Formula & Symmetry & Theory & Magnetic moment per atom [μ_B/atom] \\
\hline
RuSi4P4 & P1 & r2SCAN+rVV10 & 0.00 \\